Computed values

Task: estimate the MS2 result for a neutral Ga interstitial in MgSc2Ga2 (P4/mbm) (30-atom cell).
Answer: electronic density of states near the Fermi level (within about 0.4 eV) 0.586 states/eV per atom

Q: What does DFT-LDA give for rutile iridium oxide?
A: The electronic density of states near the Fermi level (within about 0.4 eV) is 0.491 states/eV per atom.

Q: What does rev-vdW-DF2 give for a Ta_Hf center in C15 Zn₂Hf (with 25% tantalum)?
A: The electronic density of states near the Fermi level (within about 0.4 eV) is 0.870 states/eV per atom.

Q: What does PBE+D3(BJ) give for MoSeTe (Pm)?
A: The electronic density of states near the Fermi level (within about 0.4 eV) is 0.342 states/eV per atom.

Task: estimate the RPBE result for a Nb_Hf center in D023 hafnium trialuminide (with 12.5% niobium).
Answer: electronic density of states near the Fermi level (within about 0.4 eV) 0.291 states/eV per atom

Task: estimate the DFT (PBEsol) result for WNb₄CN₄ (No. 156).
Answer: electronic density of states near the Fermi level (within about 0.4 eV) 0.218 states/eV per atom

Q: What does r²SCAN+rVV10 give for CdTi (No. 129)?
A: The electronic density of states near the Fermi level (within about 0.4 eV) is 0.603 states/eV per atom.

Q: What does DFT (r2SCAN) give for RuMo₂TiN₂ (No. 44)?
A: The electronic density of states near the Fermi level (within about 0.4 eV) is 0.525 states/eV per atom.

Task: estimate the DFT (PBE) result for a neutral Al-on-Co antisite in LaCoAl4 (Pmma) (24-atom cell).
Answer: electronic density of states near the Fermi level (within about 0.4 eV) 0.443 states/eV per atom

Q: What does PBEsol+D3(BJ) give for purple plague (AuAl₂) (No. 225)?
A: The electronic density of states near the Fermi level (within about 0.4 eV) is 0.302 states/eV per atom.

Q: What does vdW-DF-cx give for In substituting for Zn in CuZnO2 (R3m) (14.3% In)?
A: The electronic density of states near the Fermi level (within about 0.4 eV) is 0.585 states/eV per atom.

Q: What does DFT (PBE) give for Fe substituting for Co in CoNiAl2 (P4/mmm) (12.5% Fe)?
A: The electronic density of states near the Fermi level (within about 0.4 eV) is 0.503 states/eV per atom, the spin polarisation near the Fermi level is 4.48 %, the total magnetization of the cell is 5.721 Bohr magnetons and the largest atomic spin magnetic moment is 0.733 Bohr magnetons.

Task: estimate the DFT (r2SCAN) result for a Vac_Th[0] center in Ru₃ThB₂ (No. 191) (cell size N_atoms = 36).
Answer: electronic density of states near the Fermi level (within about 0.4 eV) 0.626 states/eV per atom

Task: estimate the optB86b-vdW result for a neutral S-on-Se antisite in Ti2S3Se (P3m1) (24-atom cell) (remark: doubtful: the average over energy may be far from the value at the Fermi level itself, and can even change the other way).
Answer: electronic density of states near the Fermi level (within about 0.4 eV) 0.395 states/eV per atom

Task: estimate the DFT (r2SCAN) result for a Ge_As center in tetragonal dimanganese arsenide (No. 129) (1 out of 8).
Answer: electronic density of states near the Fermi level (within about 0.4 eV) 0.581 states/eV per atom, spin polarisation near the Fermi level -10.18 %, total magnetization of the cell 58.41 Bohr magnetons and largest atomic spin magnetic moment 3.958 Bohr magnetons

Task: estimate the DFT (PBEsol) result for Ni substituting for Pt (site 3 of 3) in Pt3PdSi4 (Pm) (under +1% of biaxial strain in the (010) plane (on the ordered crystal's own axes), 8.33% Ni).
Answer: electronic density of states near the Fermi level (within about 0.4 eV) 0.270 states/eV per atom

Task: estimate the r²SCAN+D3(BJ) result for P substituting for S (next to 1 Mo and 2 Ti) in TiMo2TaS8 (Pmm2) (1 in 32).
Answer: electronic density of states near the Fermi level (within about 0.4 eV) 0.379 states/eV per atom

Task: estimate the DFT (PBE) result for a Ge_Al center (site 2 of 2) in D022 titanium trialuminide (1 out of 27).
Answer: electronic density of states near the Fermi level (within about 0.4 eV) 0.409 states/eV per atom

Q: What does DFT (PBE) give for Pt₃PdGe₂Si₂ (No. 6)?
A: The electronic density of states near the Fermi level (within about 0.4 eV) is 0.258 states/eV per atom.

Task: estimate the DFT (PBEsol) result for the (010) face of orthorhombic palladium monogermanide (t_film = 5.4 Å).
Answer: electronic density of states near the Fermi level (within about 0.4 eV) 0.445 states/eV per atom

Q: What does DFT (PBE) give for a Hf_Zr center in TiZrSi₂ (No. 31) (with 12.5% hafnium)?
A: The electronic density of states near the Fermi level (within about 0.4 eV) is 0.380 states/eV per atom.

Task: estimate the DFT (PBE) result for a neutral H interstitial in MoSiC2 (P63mc) (32-atom cell) (remark: doubtful: the average over energy may be far from the value at the Fermi level itself, and can even change the other way).
Answer: electronic density of states near the Fermi level (within about 0.4 eV) 0.463 states/eV per atom

Task: estimate the DFT (PBEsol) result for a sheet of TiPtSe3Te.
Answer: electronic density of states near the Fermi level (within about 0.4 eV) 0.238 states/eV per atom

Q: What does DFT (PBEsol) give for a Pb_Cd center in Sn₂CdAu (No. 164) (1 out of 9)?
A: The electronic density of states near the Fermi level (within about 0.4 eV) is 0.364 states/eV per atom.